Simulation summary

β-ZrNCl, free-standing 2D crystal, 1 layer | r2SCAN+rVV10 | ionization energy 6.9 eV
zinc blende AlN (110), 9.3 Å film | DFT (LDA) | ionization energy 5.8 eV; vs measured: AlN (P63mc): ionisation energy = 9.5 eV (air-exposed epitaxial film, unchanged after sputter and anneal, synchrotron ARUPS)
CsI3 (001) (space group Pnma, #62), 15.1 Å film | HSE06@PBE | ionization energy 6.6 eV
Zn2PBr (space group R3m), sheet, 1 layer | PBE+D2 (remark: doubtful) | ionization energy 4.1 eV
Pb5Se4Te (100) (space group C2/m, #12), 12.6 Å film | HSE06@PBE | ionization energy 4.9 eV
BN, Si_B in a sheet, under +1.6% of biaxial strain in its plane, 1 in 16 | DFT-PBEsol (remark: doubtful) | ionization energy 4.4 eV
zinc blende MgSe (110), 4.2 Å film | DFT-PBEsol | ionization energy 6.5 eV
Ga5P2As3 (11-20) (space group R3m, #160), 6.0 Å film | PBE+D3 | ionization energy 5.1 eV